DFT results

r2SCAN+SOC gives a 2D slab of HfSe2 (-1% biaxial strain in its plane) an electron affinity χ of 5.45 eV.
PBE+D3(BJ) predicts that MoW3S8 (R3m) (-2.25% biaxial strain in the (0001) plane) has an ε(0) of 11.9.
DFT-PBE predicts that EuPbTe2 (R-3m) (+1.6% uniaxial strain along [0001]) has a strain averaged over the two transverse directions of -0.553 %.
r2SCAN+rVV10 predicts that Nb2S5 (C2/m) has a DOS(E_F) of 0.012 states/eV per atom.
PW91 predicts that ScNbMo2Fe2 (Imm2) (+0.5% uniaxial strain along [010]) has a N(E) within ~0.2 eV of E_F of 1.074 states/eV per atom, an energy difference ΔE with respect to the unstrained lattice of 0.241 meV per atom and a longitudinal stress in uniaxial tension (+) or compression (−) of 1.122 GPa.
WC gives LaFeAl2O6 (Fm-3m) (remark: not the ground state) a theoretical bandgap of 0.00 eV.
DFT (r2SCAN) gives Ga2AlP3 (I-4m2) (-2.4% biaxial strain in the (001) plane) an energy difference ΔE with respect to the unstrained lattice of 11.55 meV per atom and an average in-plane stress (σ_xx + σ_yy)/2 (tensile > 0) of -3.790 GPa.
PET-OMat-S (machine-learned potential) predicts that CrCoSb4 (P2/m) (remark: without LO-TO splitting) has a maximum zone-center phonon frequency (no LO-TO splitting) of 270 1/cm.